Formula	Space group	Functional	net spin moment [μB per atom]
gadolinium scandium silicide GdScSi4	I-4m2	DFT-r2SCAN	1.17